First-principles data

ZrOs in contact with GaP (100) / r2SCAN with HSE06 band edges (remark: this method failed its lab check) / E_c − E_F at the interface 0.88 eV / E_F − E_v at the interface 1.36 eV
P-3m1 CaMg2As2(0001) on P-3m1 Nd2O3(0001) / r2SCAN+rVV10 with HSE06 band edges (remark: 4f levels left out) / VBO (CaMg2As2 relative to Nd2O3) 2.92 eV / CBO (CaMg2As2 relative to Nd2O3) -0.51 eV
AuAl2 on 4H-SiC(000-1) / r²SCAN / specific interface energy γ_i 2.03 J/m^2
As substituting for Ge or Si at the Si0.75Ge0.25/Si(001) heterointerface, 1.69×10¹⁴ per cm² / r²SCAN (remark: the alloy is an ordered stand-in) / energy difference ΔE (Si site in the bulk-like region of Si0.75Ge0.25 minus main interfacial site) 0.05 eV / energy difference ΔE (Ge site in the bulk-like region of Si0.75Ge0.25 minus main interfacial site) -0.01 eV